Calculated properties

Compound  Symmetry  System  Method  E_f [eV/atom]
AlLiCs2Cl6  Fm-3m  -  r²SCAN+rVV10  -2.17
AlLi3SiO5  Pna2_1  nonmagnetic calculation  r2SCAN  -2.69